Calculated properties

Ni substituting for Al at the asymmetric 52.2° grain boundary (3 -4 0)/(2 -11 10) (Σ75) in CsCl-type NiAl, lowest arrangement found, 1.63 antisite atoms per nm² by r²SCAN (remark: not checked against measurements; may depend on the cell's size) => average segregation energy per antisite atom relative to a substitutional site in bulk NiAl (negative if bound) -0.83 eV